Simulation summary

We ran vdW-DF2 on Ru(acac)3 adsorbed on Ru(0001), with a full layer of H in fcc hollows (coverage 0.63 per nm², intact) (remark: not checked against measurements) and found that its electronic adsorption energy ΔE_ads, exothermic negative is -0.70 eV.

We ran ωB97M-V//r2SCAN+rVV10 on Y(EtCp)3 adsorbed on α-cristobalite SiO2(101) with 4.9 single silanols per nm² (coverage 0.61 per nm², intact) (remark: the same calculation in r2SCAN+rVV10 missed its lab check) and found that its electronic adsorption energy ΔE_ads, exothermic negative is -1.42 eV.

We ran rev-vdW-DF2//r2SCAN+rVV10 on SiH2Cl2 on Si(100)(2×1) with a single OH and a single H on each dimer, the OH groups aligned on one side of the row (coverage 0.85 per nm², intact) (remark: not checked against measurements) and found that its electronic adsorption energy ΔE_ads, exothermic negative is -0.45 eV.

When octafluorocyclobutane adsorbed on β-Si3N4(0001) with 6.0 OH and 6.0 NH per nm² (coverage 0.67 per nm², intact) is calculated with r2SCAN+rVV10 (remark: not checked against measurements; the surface is metastable, as it has a lower form), the electronic adsorption energy ΔE_ads, exothermic negative is -0.55 eV.

When hexafluoroacetylacetone (enol) adsorbed on TiN(111), with a full layer of NH in the places of the next N (coverage 1.08 per nm², intact) is calculated with r2SCAN+rVV10 (remark: not checked against measurements; an idealized termination; a bond of the surface opens), the electronic adsorption energy ΔE_ads, exothermic negative is -1.05 eV.

When H2O on hydroxylated β-Ga2O3(010) carrying 5.8 on-top and 5.8 bridging OH groups per square nanometre (coverage 0.73 per nm², intact) is calculated with RPA+rSE@PBEsol//r2SCAN+rVV10 (remark: not checked against measurements), the electronic adsorption energy ΔE_ads, exothermic negative is -0.93 eV.

When F adatom on Mo(110) precovered with 10.7 F atoms per nm² (1.12 nm² cell) is calculated with optB88-vdW//rev-vdW-DF2 (remark: the same calculation in rev-vdW-DF2 missed its lab check on clean surfaces; the layer rearranges into a higher form than its reference, and a lower one may exist; the layer has a lower arrangement that the search missed), the adsorbate binding energy (negative = attractive) is -4.97 eV and the adsorption energy penalty vs. the clean surface (positive = weaker binding) is 0.21 eV.

We ran r2SCAN+rVV10 on N2O on unpassivated Cu2O(111) (coverage 0.81 per nm², intact) (remark: distant slab atoms move, so it may depend on the cell's size; the surface is metastable, as it has a lower form) and found that its electronic adsorption energy ΔE_ads, exothermic negative is -0.77 eV.

When adsorbed O2 on bare Rh(111) (coverage 1.01 per nm², intact) is calculated with vdW-DF2 (remark: the same calculation in r2SCAN+rVV10 missed its lab check), the electronic adsorption energy ΔE_ads, exothermic negative is -1.51 eV.

We ran HSE06-D3//r2SCAN+rVV10 on CO adsorbed on amorphous HfO2 with 6.7 F per nm² (coverage 0.84 per nm², intact) (remark: not checked against measurements; one small patch, and a learned potential made the glass; the surface is metastable, as it has a lower form) and found that its electronic adsorption energy ΔE_ads, exothermic negative is -0.61 eV.

When GeCl4(ads) on surface-fluorinated α-phase Al2O3(0001) with 15.3 bridging F per 100 Å² (coverage 0.73 per nm², intact) is calculated with HSE06-D3//r2SCAN+rVV10 (remark: not checked against measurements), the electronic adsorption energy ΔE_ads, exothermic negative is -0.47 eV.

When AlMe2Cl adsorbed on fluorinated monoclinic ZrO2(-111), with 18.0 F per nm² (coverage 0.75 per nm², intact) is calculated with RPA+rSE@PBEsol//r2SCAN+rVV10 (remark: not checked against measurements; counts from the monomer, though the vapour can be largely dimers; the surface is metastable, as it has a lower form; at best metastable, as a reacted form is lower in r2SCAN+rVV10; a bond of the surface opens), the electronic adsorption energy ΔE_ads, exothermic negative is -1.39 eV.

When the CH3OH/Ni(111) adsorption system is calculated with rev-vdW-DF2 (remark: this method missed its lab check), the adsorbate binding energy (negative = attractive) is -0.58 eV and the E_form (ref. CH4(g), H2O(g), H2(g)) is 0.60 eV.

When Ti(OMe)4 adsorbed on bare Ge(100), with buckled dimers (p(2×2)) (coverage 0.78 per nm², intact) is calculated with r2SCAN+rVV10 (remark: this method missed its lab check; counts from the monomer, though the vapour can be largely dimers), the electronic adsorption energy ΔE_ads, exothermic negative is -1.57 eV.

We ran optB88-vdW//rev-vdW-DF2 on MoF5 bound to the (001) face of β-Mo2N terminated by both molybdenum and nitrogen (remark: the same calculation in rev-vdW-DF2 missed its lab check) and found that its adsorbate binding energy (negative = attractive) is -5.56 eV and its formation energy (reference species: Mo(s), HF(g), H2(g)) is -6.59 eV.

When SiCl2F2 on Si-terminated NiSi2(111) is calculated with r2SCAN+rVV10//rev-vdW-DF2 (remark: the same calculation in rev-vdW-DF2 missed its lab check), the adsorbate binding energy (negative = attractive) is -0.35 eV and the formation energy referenced to gas-phase HF, SiH4, HCl and H2 is -4.76 eV.

When TiBr4 on freestanding 1L-MoS2 (coverage 0.72 per nm², intact) is calculated with RPBE-D3//r2SCAN+rVV10 (remark: not checked against measurements), the electronic adsorption energy ΔE_ads, exothermic negative is -0.57 eV.

We ran optB88-vdW//rev-vdW-DF2 on cyclo[CH2CH2CH2CHCH] adsorbed on Si-terminated tetragonal MoSi2(112) (remark: the same calculation in rev-vdW-DF2 missed its lab check) and found that its adsorbate binding energy (negative = attractive) is -1.39 eV and its reaction energy of formation from gaseous CH4 and gaseous H2 is 3.41 eV.

When HF adsorbed on hydroxylated bixbyite In2O3(111) with 3.4 × 10¹⁴ bridging OH per cm² (coverage 0.56 per nm², intact) is calculated with rev-vdW-DF2//r2SCAN+rVV10 (remark: not checked against measurements; at best metastable, as a reacted form is lower in r2SCAN+rVV10), the electronic adsorption energy ΔE_ads, exothermic negative is -0.93 eV.